## non-crystalline InGaZnO4 formed by cooling at 270 kelvin per picosecond, O atom (neighbours Ga at 1.87 Å (which has 4 O), In at 2.15 Å (4 O), In at 2.15 Å (5 O); 2.56 Å from the defect) at an O vacancy holding two H (charge 0; as two H on metals; the missing O was bonded to 2 In, 1 Ga and 1 Zn; nearest metals Ga at 1.8 Å, In at 2.2 Å, In at 2.3 Å, Zn at 2.3 Å and In at 3.6 Å)
LAK ΔSCF on r2SCAN geometries results
remark: not checked against measurements; a learned potential made the glass
O 1s core-level binding energy shift relative to the O average in the defect-free film: 0.49 eV